1. Ti2MnSe6 (C2/m): r²SCAN+rVV10 volume 21.9 Å³/atom
2. tantalum tungsten vanadium sulfide Ta2WVS8 (Pmm2): SOGGA net magnetic moment 0.12 μB/atom
3. NbWS3Se (Pm), neutral Nb vacancy, 36-atom cell, from the pure elements: optB88-vdW (remark: doubtful: it includes the strain energy of another functional's geometry) formation energy 6.16 eV
4. CO5Ti4 (P-1), neutral O vacancy (site 3 of 3), 30-atom simulation cell: r2SCAN density of states within about 0.4 eV of the Fermi level 0.368 states/eV per atom
5. HfSn3O8 (Cm), Sb substituting for Sn (site 1 of 3), 1 in 9: r2SCAN lattice constant a 15.25 Å, lattice constant b 3.212 Å, lattice constant c 10.69 Å, mean distance from the doped site to its 6 nearest neighbours 2.044 Å, change in volume per atom 1.272 %
6. platinum nickel silicide PtNi3Si2 (P4mm), neutral Si vacancy (next to 8 Ni and 1 Pt), relative to the pure elements, supercell of 24 atoms: MACE-MPA-0 (machine-learned potential) formation energy 2.95 eV
7. BrCl2CsHg (P21/m): HSE06 (remark: doubtful: it relaxed to a cell whose proportions differ from the given one's by over 8%) calculated band gap 3.99 eV
8. iron silicide Fe2Si (P-3m1), Os atom occupying a Fe lattice site (next to 8 Fe), 1 of 24 replaced: MACE-MPA-0 (machine-learned potential) substitution energy 1.51 eV
9. SnGe3C4 (Cm): PET-OMat-S (machine-learned potential) volume 18.3 Å³/atom
10. Ti-W compound Ti4W (P21/m), (001) facet, slab thickness = 20.7 Å: SevenNet-0 (machine-learned potential) surface energy 2.23 J/m2
11. Ru-Co-Ni-Al compound RuCo2Ni2Al5 (Cm), (11-20) facet, slab thickness = 6.1 Å: HISS calculated band gap 0.00 eV
12. Ba2ZnAsSb (P21/m), (010) surface, 11.5 Å film: r2SCAN electron affinity 2.69 eV
13. rubidium scandium silver fluoride Rb2ScAgF6 (Fm-3m), neutral Ag antisite on the Rb site, 30-atom simulation cell: r2SCAN (remark: doubtful: the cell's symmetry or starting geometry may have kept it from a lower structure) mean outward shift of the defect site's first shell of neighbours -0.053 Å, largest shift of a host atom 0.088 Å
14. Br5Cs2MoO (I4mm): PBEsol formation energy -1.49 eV/atom
15. C2N2Ti5V3 (010) (Cm), slab thickness = 10.2 Å: r2SCAN (remark: doubtful: differences from other cells or methods may come from unequal k-meshes, smearings or other settings) largest spin moment on one atom 1.666 μB
16. iron copper oxide FeCuO3 (R-3), neutral Fe interstitial, relative to the pure elements, supercell of 40 atoms: r²SCAN-L (remark: not the ground state; doubtful: it includes the strain energy of another functional's geometry) formation energy 0.41 eV
17. LaAuZn2Ge (I4mm): PBEsol (remark: without LO-TO splitting) highest zone-center phonon frequency 207 cm-1
18. Ca-Mg-Ag compound Ca3MgAg2 (P4/mmm): vdW-DF-cx density of states within about 0.2 eV of the Fermi level 0.809 states/eV per atom
19. As3SSc4 (Cmmm): HSE06 calculated band gap 0.00 eV
20. V5Al3 (I-4m2), (100) surface, 7.4 Å film: HSE06 density of states within about 0.2 eV of the Fermi level 0.480 states/eV per atom
21. V-Co-Al compound VCo4Al5 (P4/mmm), (110) facet, slab thickness = 7.9 Å: LDA (remark: doubtful: it includes the strain energy of another functional's geometry) surface energy 2.46 J/m2
22. Sr-Mg-In compound SrMg6In2 (P4/mmm): HSE06 formation energy -0.17 eV/atom
23. BaMg2Ga6 (Immm), (100) surface, 8.6 Å film: PBEsol surface energy 0.82 J/m2
24. Ag-Al compound Ag4Al3 (R3m): r2SCAN (remark: doubtful) density of states within about 0.4 eV of the Fermi level 0.243 states/eV per atom
25. strontium scandium bismuth oxide Sr2ScBiO6 (P21/c), (010) facet, slab thickness = 11.6 Å: HSE06 mean distance to the nearest neighbour 2.115 Å, distance between the film's outermost nuclei 10.85 Å, shortest distance between two atoms 1.877 Å
26. Sc4InGeC2 (P-6m2), (11-20) surface, 6.6 Å film: LDA (remark: doubtful: it includes the strain energy of another functional's geometry) surface energy 1.51 J/m2
27. manganese hafnium antimonide MnHfSb2 (P-3m1), (10-10) facet, slab thickness = 3.4 Å: PBEsol+DMFT largest lasting moment of a d shell in the paramagnet 3.619 μB, largest instantaneous moment of a d shell 3.741 μB
28. calcium silver silicide CaAg2Si2 (I4/mmm), neutral Ca vacancy, relative to the pure elements, supercell of 25 atoms: r2SCAN formation energy 3.90 eV
29. GeO4V (I-4), neutral Ge vacancy, 30-atom simulation cell: HSE06 (remark: doubtful) calculated widest gap near the Fermi level 3.031 eV
30. Au-Cu-Sn compound AuCuSn2 (P-3m1), (10-10) facet, slab thickness = 7.3 Å: PBEsol calculated band gap 0.00 eV
31. ordered Ga0.25Al0.75P0.25As0.75 (P3m1), neutral interstitial Cu atom, 32-atom simulation cell: r2SCAN calculated widest gap near the Fermi level 0.764 eV, calculated gap between filled and empty levels 0.000 eV
32. ordered Hf0.5Ti0.5Ga2Al3 (I-42m): r2SCAN density 5.356 g/cm³, mean distance to the nearest neighbour 2.608 Å, lattice constant a 5.629 Å, lattice constant c 13.05 Å, mean distance from Hf to its 12 nearest neighbours 2.831 Å, mean distance from Ti to its 12 nearest neighbours 2.810 Å